First-principles data

r²SCAN predicts that LiDyP4O12 in C2/c has an electron eff. mass (12° off the (100) normal) of 0.51 mₑ, an electron effective mass along b of 0.53 mₑ and an electron mass 12° off the c-axis of 0.57 mₑ.
r2SCAN+U gives norbergite-type Fe3BO6 an electron effective mass along b of 2.8 mₑ and an electron effective mass m_e* along the c direction of 31 mₑ.
r2SCAN+U+rVV10 predicts that VLiKCl6 in C2 has an electron eff. mass (2° off the (100) normal) of 4.6 mₑ, an electron effective mass along b of 11 mₑ and an electron mass 2° off the c-axis of 50 mₑ.
r2SCAN+rVV10 predicts that Ca3SrBa2Te6 in C2/m has an electron mass 3° off the c-axis of 0.35 mₑ, an electron effective mass along b of 0.36 mₑ and an electron eff. mass (3° off the (100) normal) of 0.43 mₑ.
r²SCAN gives SnPdF6 in P-31c a m_e* in the ab plane of 11 mₑ and an electron effective mass m_e* along the c direction of 22 mₑ.
r2SCAN+rVV10 gives C8H7NO2S in P21/c an electron mass 6° off the a-axis of 3.0 mₑ, an electron effective mass along b of 4.6 mₑ and an electron effective mass along a direction 6° from the reciprocal axis c* of 6.0 mₑ.
r2SCAN+rVV10 predicts that YTbCs2S4 in P-3m1 has a m_e* in the ab plane of 0.48 mₑ and an electron effective mass m_e* along the c direction of 0.56 mₑ.
r2SCAN+rVV10 gives C9H15BN8 in P-1 an effective electron mass at 7° to the [10−1] direction of 4.7 mₑ, an effective electron mass at 24° to the [101] direction of 7.2 mₑ and a m_e* at 16° from the (010) plane normal of 16 mₑ.
r²SCAN gives chalcopyrite GaAgS2 in I-42d a m_e* in the ab plane of 0.20 mₑ and an electron effective mass m_e* along the c direction of 0.18 mₑ.
r2SCAN+rVV10 predicts that VCs2Te3 in Cmcm has an electron effective mass m_e* along the c direction of 0.62 mₑ, a m_e* along a of 23 mₑ and an electron effective mass along b of 39 mₑ.
r2SCAN+U+rVV10 predicts that SnMnPb2Cl8 in P2/m has an effective electron mass at 6° to the [10−1] direction of 0.79 mₑ, an electron effective mass along b of 0.97 mₑ and an effective electron mass at 9° to the [101] direction of 8.8 mₑ.
r2SCAN+rVV10 predicts that CrPTeS3 in C2/m has a m_e* along a of 0.39 mₑ, an electron effective mass along b of 0.71 mₑ and an electron effective mass m_e* along the c direction of 6.2 mₑ.
r2SCAN+rVV10 predicts that Hg2SbF5 in P1 has an effective electron mass at 17° to the [110] direction of 0.86 mₑ, an effective electron mass at 19° to the [1−10] direction of 1.8 mₑ and an electron effective mass along a direction 11° from the reciprocal axis c* of 2.0 mₑ.
r²SCAN gives CuGaMo2O8 in C2/c an electron effective mass along b of 0.91 mₑ, an effective electron mass at 12° to the [10−1] direction of 1.8 mₑ and an effective electron mass at 22° to the [101] direction of 4.0 mₑ.
r²SCAN predicts that TaCu2SmSr2O8 in P4/mmm has a m_e* in the ab plane of 0.80 mₑ and an electron effective mass m_e* along the c direction of 2.3 mₑ.
r2SCAN+U predicts that Mn2MgO4 in I41/a has a m_e* in the ab plane of 1.6 mₑ and an electron effective mass m_e* along the c direction of 1.8 mₑ.
r2SCAN+rVV10 predicts that Sn3Te2Cl2 in C2/m has an electron mass 2° off the c-axis of 0.11 mₑ, an electron effective mass along b of 0.18 mₑ and an electron eff. mass (2° off the (100) normal) of 0.31 mₑ.
r²SCAN gives Li3DyEr2S6 in C2/m an electron effective mass along b of 0.43 mₑ, a m_e* along a of 0.43 mₑ and a m_e* (⊥ ab) of 0.55 mₑ.
r²SCAN predicts that Lu2C3N6 in R32 has a m_e* in the ab plane of 3.7 mₑ and an electron effective mass m_e* along the c direction of 0.96 mₑ.
r2SCAN+rVV10 predicts that Sb2Se3 in Fdd2 has an electron effective mass along b of 0.056 mₑ, a m_e* along a of 0.71 mₑ and an electron effective mass m_e* along the c direction of 0.97 mₑ. In the lab, Sb2Se3 (Pnma) shows an electron mass of 2.2 m_e.
r²SCAN predicts that Bi2TeO6 in P21/c has an electron effective mass along a direction 2° from the reciprocal axis c* of 0.87 mₑ, an electron effective mass along b of 1.2 mₑ and an electron mass 2° off the a-axis of 3.5 mₑ.
r2SCAN+rVV10 gives ZrHTeI in R3m a m_e* in the ab plane of 1.1 mₑ and an electron effective mass m_e* along the c direction of 0.43 mₑ.
r²SCAN predicts that Cu2MgSiSe3S in Cm has an electron effective mass along b of 0.20 mₑ, an electron mass 26° off the c-axis of 0.21 mₑ and an electron eff. mass (26° off the (100) normal) of 0.21 mₑ.
r²SCAN gives TiSrGeO5 in C2/c an electron mass 3° off the c-axis of 0.77 mₑ, an electron effective mass along b of 2.2 mₑ and an electron eff. mass (3° off the (100) normal) of 2.6 mₑ.